- orthorhombic PtGeS (Pca2_1), for T = 600 K: r²SCAN phonon frequency at 50% of cumulative κ_lat (grain size 100 nm) 75 cm⁻¹, phonon frequency at 90% of cumulative κ_lat (grain size 100 nm) 125 cm⁻¹